Simulation summary

Zn₆S₂Te₃Se (Cm) was studied in DFT-PBEsol, where its CBM effective mass equals 0.11 m_0.